Calculated properties

- magnesium- and tantalum-codoped wurtzite AlN, with 16.7% and 8.33% of cation sites occupied, respectively, 0 GPa, one Al₃₆Mg₈Ta₄N₄₈ quasirandom supercell, spatially uniform +P to −P switching through P6_3/mmc: r2SCAN+rVV10 mean distance moved by the anions relative to the cations 1.160 Å, path-averaged dynamical charge of the anion -3.01 e
- the gas-phase dissociation ZnFBr⁺ → ZnBr + F⁺: ωB97M-V//ωB97X-D3(BJ) (remark: not checked against measurements) fragmentation energy at 0 K 11.46 eV